At the HSE06 hybrid DFT level, a two-dimensional (2D) nanosheet of NbWS₃Se (remark: doubtful) shows a work function of 6.07 eV. At the HSE06 hybrid DFT level, FeBi₂ (I4/mcm) (remark: doubtful: it includes the strain energy of another functional's geometry) shows a formation energy of 0.26 eV per atom. At the mBEEF level, TaSe₂H (R3m) shows a mean electron effective mass of 0.59 electron masses. At the HSE06 hybrid DFT level, a neutral Ag-on-Sc antisite in Sc₂IrAg (Fm3̄m) (supercell size: 32 atoms) shows a density of states within about 0.4 eV of the Fermi level of 0.460 states/eV per atom.